Computed values

formula; space group; case; theory; remark; result
α-Al2O3; R-3c; Zr on Al's site next to interstitial H, charge 0, atom: O with 3 Al at 1.85 to 1.95 Å and 1 Zr at 2.02 Å, 2.0 Å from the defect; r²SCAN ΔSCF; such values missed their lab check; "O 1s binding energy shift with respect to the pristine bulk -0.06 eV; initial-state component of the oxygen 1s XPS chemical shift, referenced to the defect-free host 0.18 eV; final-state term of the O 1s CLS (referenced to the defect-free bulk) -0.24 eV"
amorphous In-Ga-Zn oxide (In:Ga:Zn = 3:1:2); -; "O atom (of a hydroxyl; neighbours In at 2.21 Å (which has 5 O), In at 2.26 Å (6 O), In at 2.37 Å (6 O); H at 0.966 Å; 0.97 Å from the defect) at interstitial H (charge +1; as a hydroxyl; nearest metals Ga at 2.7 Å, In at 2.8 Å, In at 2.8 Å, In at 2.8 Å and Zn at 2.9 Å)"; r²SCAN ΔSCF; "a learned potential made the glass; includes a lasting rearrangement of the glass; without the cell's charged background, about 0.2 eV higher per unit of positive charge"; O 1s XPS binding energy shift vs. the mean over O atoms in the defect-free film 1.99 eV
Al2O3 on Ga-terminated GaAs(001); -; "O atom (bonded to 1 Al at 1.74 Å and 2 Ga at 1.94 to 1.96 Å; at the interface) in a stack"; r²SCAN ΔSCF on HSE06 geometries; "atoms' shifts narrowly missed their lab check; one small model of the interface"; O 1s chemical shift from the average binding energy in the bulk-like region of the amorphous Al2O3 -0.60 eV
model structure 2 for the SiO2-on-Si(110) system; -; "O atom (bonded to 2 Si at 1.63 Å with an angle of 151°; 3.5 Å from the defect's centre; 0.1 Å into the amorphous SiO2 from the interface) at a Si dangling bond (backed by three Si, a centre of the Pb family) (charge +1; 1.5 Å into the Si from the interface) in a stack"; HSE06 ΔSCF; "atoms' shifts narrowly missed their lab check; one small model of the interface"; O 1s core-level shift with respect to the mean binding energy in the interior of a-SiO2 without the defect -0.55 eV
m-phase HfO2(001) on an amorphous SiO2 layer; -; "O atom (bonded to 1 Si at 1.57 Å and 1 Hf at 1.95 Å with an angle of 165°; 2.6 Å from the defect's centre; 0.7 Å into the amorphous SiO2 from the interface) at an O vacancy (charge -2; 1.8 Å into the monoclinic HfO2 from the interface) in a stack"; PBEsol ΔSCF on HSE06 geometries; "atoms' shifts narrowly missed their lab check; one small model of the interface"; "ΔEB(O 1s) relative to the same atom in the defect-free system -0.54 eV; O 1s chemical shift due to initial-state effects, relative to the same atom in the defect-free system -0.34 eV; final-state (screening) contribution to the O 1s binding energy shift relative to the same atom in the defect-free structure -0.20 eV"
amorphous ternary oxide containing indium and zinc in a mole ratio of 1 to 3; -; O atom (neighbours Zn at 1.88 Å (which has 4 O), Zn at 1.98 Å (4 O), Zn at 2.05 Å (4 O), In at 2.28 Å (6 O)), sample 3, generated by quenching, no defect introduced; LAK ΔSCF on r²SCAN geometries; "not checked against measurements; a learned potential made the glass"; O 1s XPS binding energy shift vs. the mean over O atoms in the defect-free film -0.21 eV
InGaZnO4 (amorphous, low density, 4.75 g/cm³); -; "O atom (neighbours Zn at 1.80 Å (which has 3 O), Zn at 1.84 Å (3 O), In at 2.13 Å (6 O); 3.55 Å from the defect) at an O vacancy holding one H (charge +1; as H on metal; the missing O was bonded to 2 In and 1 Zn; nearest metals In at 1.7 Å, In at 2.4 Å, Ga at 3.1 Å, Zn at 3.3 Å and In at 3.6 Å)"; LAK ΔSCF on r²SCAN geometries; "not checked against measurements; a learned potential made the glass; without the cell's charged background, about 0.2 eV higher per unit of positive charge"; O 1s XPS binding energy shift vs. the mean over O atoms in the defect-free film 0.08 eV
amorphous ternary oxide containing gallium and zinc in a mole ratio of 1 to 5; -; "O atom (neighbours Ga at 1.82 Å (which has 4 O), Ga at 1.92 Å (4 O), Zn at 2.08 Å (4 O), Zn at 2.30 Å (3 O); 2.85 Å from the defect) at interstitial H (charge -1; as H on metal; nearest metals Zn at 1.6 Å, Zn at 2.7 Å, Zn at 2.8 Å, Zn at 3.0 Å and Zn at 3.2 Å)"; r²SCAN ΔSCF; "not checked against measurements; a learned potential made the glass; usually not the lowest form at this charge; includes a lasting rearrangement of the glass; without the cell's charged background, about 0.2 eV higher per unit of positive charge"; O 1s XPS binding energy shift vs. the mean over O atoms in the defect-free film 0.73 eV
glassy In2O3; -; "O atom (of a hydroxyl; neighbours In at 2.18 Å (which has 6 O), In at 2.18 Å (5 O), In at 2.57 Å (6 O); H at 0.970 Å; 0.97 Å from the defect) at interstitial H (charge +1; as a hydroxyl; nearest metals In at 2.6 Å, In at 2.6 Å, In at 2.8 Å, In at 2.8 Å and In at 3.5 Å)"; LAK ΔSCF on r²SCAN geometries; "a learned potential made the glass; without the cell's charged background, about 0.2 eV higher per unit of positive charge"; O 1s XPS binding energy shift vs. the mean over O atoms in the defect-free film 2.54 eV
beta-Ga2O3; C2/m; Al on Ga's site next to a vacancy of Ga, charge -3, on the Ga site with 4 O at 1.84 to 1.87 Å, atom: O with 3 Ga at 1.89 to 1.94 Å, 2.0 Å from the defect; r²SCAN ΔSCF; such values missed their lab check; "O 1s BE shift referenced to the same crystallographic site in the pristine host -2.17 eV; ΔEB(O 1s) relative to the perfect-crystal O site average -2.07 eV; initial-state O 1s binding-energy shift with respect to the corresponding site in the pristine crystal -2.26 eV; final-state contribution to the O 1s core-level shift relative to the same site in the perfect crystal 0.09 eV"
amorphous In-Ga-Zn oxide (In:Ga:Zn = 1:3:2); -; "O atom (of a hydroxyl; neighbours Zn at 1.99 Å (which has 5 O), Zn at 2.01 Å (4 O); H at 0.969 Å; 0.97 Å from the defect) at interstitial H (charge -1; as a hydroxyl; nearest metals Zn at 2.4 Å, Zn at 2.5 Å, Zn at 2.8 Å, In at 2.9 Å and Ga at 2.9 Å)"; r²SCAN ΔSCF; "a learned potential made the glass; metals trap two of the electrons, and in HSE06 such forms are almost never as stable as charge +1; without the cell's charged background, about 0.2 eV higher per unit of positive charge"; O 1s XPS binding energy shift vs. the mean over O atoms in the defect-free film 0.85 eV
a-InGaZnO (In:Ga:Zn = 5:1:6); -; "O atom (neighbours Zn at 2.01 Å (which has 5 O), In at 2.12 Å (6 O), In at 2.17 Å (6 O), In at 2.23 Å (5 O); 2.52 Å from the defect) at an O vacancy holding two H (charge 0; as two H on metals; the missing O was bonded to 1 In, 1 Ga and 1 Zn; nearest metals Zn at 1.9 Å, Ga at 1.9 Å, In at 2.3 Å, Zn at 3.4 Å and Zn at 3.5 Å)"; HSE06 ΔSCF on r²SCAN geometries; "not checked against measurements; a learned potential made the glass"; O 1s XPS binding energy shift vs. the mean over O atoms in the defect-free film -0.37 eV
4H-SiC with a nitrided SiO2 dielectric on its polar faces; -; "O atom (bonded to 2 Si at 1.66 Å with an angle of 118°; 2.6 Å from the defect's centre; 0.9 Å into the amorphous SiO2 from the interface at the Si face (0001) of 4H-SiC) at an O vacancy (charge 0; 0.9 Å into the amorphous SiO2 from the interface at the Si face (0001) of 4H-SiC) in a stack"; r²SCAN ΔSCF on HSE06 geometries; "atoms' shifts narrowly missed their lab check; one small model of the interface"; ΔEB(O 1s) relative to the same atom in the defect-free system -0.27 eV
Cu(111) (clean surface); -; O atom (bonded to H and C, and to Cu of the surface) of intact adsorbed ethylene glycol, adsorbed at an areal density of 1.14/nm²; PBEsol ΔSCF on r²SCAN+rVV10 geometries; not checked against measurements; core-level O 1s binding-energy shift (relative to O bonded to H and C in gaseous glycol, 1.42 Å from its heavy neighbour, after adding the adsorbate-free surface's work function) -0.95 eV
HfSiO4 on (001)-oriented Si; -; "O atom (bonded to 2 Si at 1.64 Å with an angle of 144°; 4.1 Å from the defect's centre; 0.1 Å into the Si from the interface) at a Si dangling bond (backed by three Si) (charge 0; spin moment 1 μB; 0.6 Å into the Si from the interface) in a stack"; HSE06 ΔSCF; "atoms' shifts narrowly missed their lab check; one small model of the interface; the mean of any spin-split line"; ΔEB(O 1s) relative to the same atom in the defect-free system 0.01 eV
monoclinic hafnium dioxide; -; O monovacancy complexed with a substitutional In impurity at the Hf site, charge -1, on the O site with 3 Hf at 2.04 to 2.14 Å, atom: O with 2 Hf at 2.01 to 2.09 Å and 1 In at 2.18 Å, 2.2 Å from the defect; r²SCAN ΔSCF; such values missed their lab check; "O 1s BE shift referenced to the same crystallographic site in the pristine host -0.67 eV; ΔEB(O 1s) relative to the perfect-crystal O site average -0.91 eV; initial-state O 1s binding-energy shift with respect to the corresponding site in the pristine crystal -0.46 eV; final-state contribution to the O 1s core-level shift relative to the same site in the perfect crystal -0.21 eV"
α-cristobalite SiO2(101) with 4.9 Q³ silanols/nm²; -; "O atom (in CH3Cl2HfO; bonded to C and Hf; accepting an H bond from O) of the adsorbed product of the step O-HfCl3* + MeOH → O-HfCl2(OMe)* + HCl (earlier: HfCl4 binds at O-H and loses Cl as HCl), adsorbed at an areal density of 0.61/nm²"; PBEsol ΔSCF on r²SCAN+rVV10 geometries; "not checked against measurements; the product may have lower forms"; O 1s core-level shift (CLS) with respect to O bonded to H and C in gas-phase MeOH -1.64 eV
amorphous Al2O3 on monolayer WSe2; -; "O atom (bonded to 3 Al at 1.72 to 1.81 Å; 5.5 Å into the amorphous Al2O3 from the interface) in a stack"; r²SCAN ΔSCF on HSE06+D3(BJ) geometries; "atoms' shifts narrowly missed their lab check; one small model of the interface"; O 1s chemical shift from the average binding energy in the bulk-like region of the amorphous Al2O3 -0.53 eV
a-InGaZnO (In:Ga:Zn = 4:1:1); -; O atom (of those within 4 Å) whose 1s level changes most at an O vacancy (charge +2); LAK ΔSCF on r²SCAN geometries; "not checked against measurements; a learned potential made the glass; without the cell's charged background, about 0.2 eV higher per unit of positive charge; some sites include a lasting rearrangement of the glass"; "average O 1s binding energy shift of 16 sites with respect to the O average in the defect-free film 0.42 eV; O 1s core-level binding energy shift relative to the O average in the defect-free film (minimum over 16 sites) -0.27 eV; shift in O 1s core-electron binding energy (ΔCEBE) from the O average of the film without defects, maximum of 16 sites 0.86 eV; site-averaged oxygen 1s core-electron binding energy shift (ΔCEBE) for the 3 sites bonded to 2 indium and 1 gallium atoms, relative to the oxygen mean in the defect-free film 0.52 eV; mean O 1s core-level binding-energy shift over the 3 sites bonded to 2 In, 1 Ga and 1 Zn (relative to the O mean in the defect-free film) 0.71 eV; avg. ΔBE(O 1s) (3 sites bonded to 3 In, vs. mean O BE of the defect-free film) 0.06 eV"
amorphous In-Ga oxide (In:Ga = 2:1); -; O atom (neighbours Ga at 2.00 Å (which has 5 O), In at 2.09 Å (5 O), In at 2.16 Å (6 O), In at 2.44 Å (7 O)), defect-free, quenched sample 2; LAK ΔSCF on r²SCAN geometries; "not checked against measurements; a learned potential made the glass"; O 1s XPS binding energy shift vs. the mean over O atoms in the defect-free film -0.49 eV
amorphous HfO2 film on amorphous InGa3Zn2O8; -; "O atom (bonded to 1 Ga at 1.85 Å, 1 Zn at 2.04 Å and 1 In at 2.05 Å; 2.5 Å from the defect's centre; 2.7 Å into the amorphous InGa3Zn2O8 from the interface) at an O vacancy (charge +2; 4.1 Å into the amorphous InGa3Zn2O8 from the interface) in a stack"; r²SCAN ΔSCF on HSE06 geometries; "atoms' shifts narrowly missed their lab check; one small model of the interface; includes a wider rearrangement of the stack; atoms move off their sites"; O 1s core-level shift with respect to the mean binding energy in the interior of a-InGa3Zn2O8 without the defect 0.55 eV
a-InGaZnO (In:Ga:Zn = 4:2:3); -; "O atom (of a hydroxyl; neighbours In at 2.22 Å (which has 6 O), In at 2.29 Å (6 O), In at 2.36 Å (7 O); H at 0.971 Å; 0.97 Å from the defect) at interstitial H (charge +1; as a hydroxyl; nearest metals In at 2.7 Å, Ga at 2.7 Å, In at 2.8 Å, In at 2.8 Å and Ga at 3.2 Å)"; r²SCAN ΔSCF; "a learned potential made the glass; without the cell's charged background, about 0.2 eV higher per unit of positive charge"; O 1s XPS binding energy shift vs. the mean over O atoms in the defect-free film 1.94 eV
a-InGaZnO (In:Ga:Zn = 1:1:2); -; random atom, defect-free; LAK ΔSCF on r²SCAN geometries; "not checked against measurements; a learned potential made the glass"; "mean O 1s core-level binding-energy shift over the 4 sites bonded to 2 In, 1 Ga and 1 Zn (relative to the O mean in the defect-free film) 0.09 eV; site-averaged oxygen 1s core-electron binding energy shift (ΔCEBE) for the 3 sites bonded to 2 indium and 2 zinc atoms, relative to the oxygen mean in the defect-free film -0.16 eV; mean O 1s core-level binding-energy shift over the 7 sites bonded to 1 In, 1 Ga and 1 Zn (relative to the O mean in the defect-free film) -0.21 eV; mean O 1s core-level binding-energy shift over the 4 sites bonded to 1 In, 1 Ga and 2 Zn (relative to the O mean in the defect-free film) -0.15 eV; site-averaged oxygen 1s core-electron binding energy shift (ΔCEBE) for the 8 sites bonded to 1 indium and 3 zinc atoms, relative to the oxygen mean in the defect-free film -0.17 eV; avg. ΔBE(O 1s) (3 sites bonded to 4 Zn, vs. mean O BE of the defect-free film) -0.05 eV"
Ru(0001) (clean surface); -; "O atom (in O3Ru; bonded to Ru) of the adsorbed product of the step RuO4 → RuO3* + O*, adsorbed at an areal density of 0.99/nm²"; r²SCAN ΔSCF on r²SCAN+rVV10 geometries; "not checked against measurements; the product may have lower forms"; "O 1s core-electron binding energy shift (ΔCEBE) relative to O bound to Ru in an isolated RuO4 molecule once the adsorbate-free substrate's work function is added -4.84 eV; initial-state part of BE(O 1s) + Φ(adsorbate-free surface) − BE(1s of Ru-bonded O in RuO4 gas) -1.32 eV; final-state contribution to the O 1s core-level shift relative to O bonded to Ru in gas-phase RuO4, with the work function of the adsorbate-free surface added -3.52 eV"
4H-SiC; P63mc; C on Si's site next to O on C's site, 4H polytype, charge +2, on the Si site with 4 C at 1.88 to 1.89 Å and the C site with 4 Si at 1.88 to 1.90 Å, atom: O with 3 Si at 1.84 Å, part of the defect; PBEsol ΔSCF on r²SCAN geometries; such values missed their lab check; O 1s core-level shift with respect to O_C in the +2 charge state -0.39 eV
TiN(001)/a-ZrO2/TiN(001) stack with 5.2 extra O atoms per nm²; -; "O atom (bonded to 3 Zr at 2.08 to 2.22 Å; 4.0 Å into the amorphous ZrO2 from the electrode's outer plane) in a stack"; PBEsol ΔSCF on r²SCAN geometries; "atoms' shifts narrowly missed their lab check; one small model of the interface; the shift's zero is unsure by a few tenths of an eV"; "ΔBE(O 1s) vs. the mean in amorphous ZrO2 at 3–5.5 Å from the metal -0.26 eV; initial-state shift of the oxygen 1s binding energy from its average in the amorphous ZrO2 at distances of 3 to 5.5 Å from the metal -0.12 eV; final-state contribution to the O 1s core-level shift relative to the mean line in amorphous ZrO2 3 to 5.5 Å from the metal -0.14 eV"
MIM structure with a monoclinic HfO2(010) dielectric, TiN(001) electrodes and 3.7 × 10¹⁴ cm⁻² of excess O; -; "O atom (bonded to 1 Ti at 1.81 Å and 1 Hf at 1.97 Å with an angle of 122°; 2.5 Å from the defect's centre; 1.9 Å into the monoclinic HfO2(010) from the electrode's outer plane) at interstitial F (2.6 Å into the monoclinic HfO2(010) from the electrode's outer plane) in a stack"; r²SCAN ΔSCF; "atoms' shifts narrowly missed their lab check; one small model of the interface; includes a wider rearrangement of the stack; the shift's zero is unsure by a few tenths of an eV"; O 1s core-level binding-energy shift ΔEB from the mean peak position 3 to 5.5 Å from the metal in monoclinic HfO2(010) with the defect absent -1.04 eV
Si2N2O; Cmc21; vacancy of O, charge +2, atom: O with 2 Si at 1.62 Å, 3.3 Å from the defect; PBEsol ΔSCF on r²SCAN geometries; such values missed their lab check; O 1s binding energy shift with respect to the pristine bulk 1.29 eV
bare CoSi2(111), ending in a Si-Co-Si trilayer; -; "O atom (bonded to C, and to Si of the surface; accepting an H bond from O) of intact adsorbed acetylacetone (enol), coverage 0.91 per nm²"; r²SCAN ΔSCF on r²SCAN+rVV10 geometries; not checked against measurements; "core-level O 1s binding-energy shift (relative to O bonded to C in gaseous Hacac, after adding the adsorbate-free surface's work function) -0.73 eV; initial-state part of the O 1s shift (relative to O bonded to C in gaseous Hacac, after adding the adsorbate-free surface's work function) 1.90 eV; final-state (screening) part of the O 1s shift (relative to O bonded to C in gaseous Hacac, after adding the adsorbate-free surface's work function) -2.63 eV"
a-InGaZnO (In:Ga:Zn = 1:3:6); -; "O atom (of a hydroxyl; neighbours Zn at 1.94 Å (which has 4 O), Zn at 2.03 Å (5 O), Zn at 2.07 Å (4 O); H at 1.020 Å; 1.02 Å from the defect) at interstitial H (charge +1; as a hydroxyl; nearest metals Zn at 2.2 Å, Zn at 2.4 Å, Zn at 2.4 Å, Ga at 2.6 Å and Zn at 2.8 Å)"; r²SCAN ΔSCF; "a learned potential made the glass; includes a lasting rearrangement of the glass; without the cell's charged background, about 0.2 eV higher per unit of positive charge"; O 1s XPS binding energy shift vs. the mean over O atoms in the defect-free film 1.26 eV
SiO2 on Si0.75Ge0.25(001) strained to Si; -; "O atom (bonded to 2 Si at 1.65 Å with an angle of 147°; 4.2 Å from the defect's centre; 0.2 Å into the Si0.75Ge0.25 from the interface) at interstitial H (charge -1; 0.2 Å into the amorphous SiO2 from the interface) in a stack"; r²SCAN ΔSCF on HSE06 geometries; "atoms' shifts narrowly missed their lab check; one small model of the interface; the alloy is an ordered stand-in"; ΔEB(O 1s) relative to the same atom in the defect-free system -0.37 eV
a-InGaZnO (In:Ga:Zn = 2:1:3); -; "O atom (of a hydroxyl; neighbours Zn at 2.01 Å (which has 4 O), Zn at 2.12 Å (4 O), In at 2.34 Å (5 O); H at 0.972 Å; 0.97 Å from the defect) at interstitial H (charge -1; as a hydroxyl; nearest metals Zn at 2.4 Å, Zn at 2.6 Å, In at 2.7 Å, In at 2.7 Å and Zn at 2.8 Å)"; HSE06 ΔSCF on r²SCAN geometries; "a learned potential made the glass; it may ionize in a larger cell; metals trap two of the electrons, and in HSE06 such forms are almost never as stable as charge +1; includes a lasting rearrangement of the glass; without the cell's charged background, about 0.2 eV higher per unit of positive charge"; O 1s XPS binding energy shift vs. the mean over O atoms in the defect-free film 1.36 eV